Task: estimate the r2SCAN+rVV10 result for monoclinic Cu₂AgP₂ [P2₁/c].
Answer: atomic volume 14.8 Å³ per atom

Q: What does r2SCAN+U give for orthorhombic Zn₃FeO₄ [Pca2₁]?
A: The atomic volume is 12.0 Å³ per atom.

Task: estimate the hybrid DFT (HSE06) result for triclinic K₁₅Zr₈ClO₂₄ [P1].
Answer: atomic volume 18.2 Å³ per atom

Task: estimate the DFT-PBEsol result for trigonal Ni₁₁Sb [P3̄m1].
Answer: atomic volume 11.1 Å³ per atom

Task: estimate the DFT (r2SCAN) result for monoclinic Sr₃TaO₅ [P2₁].
Answer: atomic volume 16.1 Å³ per atom

Task: estimate the r2SCAN+rVV10 result for trigonal Zn₃CoTe₅ [P3].
Answer: atomic volume 26.4 Å³ per atom

Q: What does DFT (r2SCAN) give for trigonal Ba₃NiPt₅ [P3̄m1]?
A: The atomic volume is 20.7 Å³ per atom.

Task: estimate the r2SCAN+rVV10 result for monoclinic ScPtGe₂As₅ [P2₁/m].
Answer: atomic volume 22.4 Å³ per atom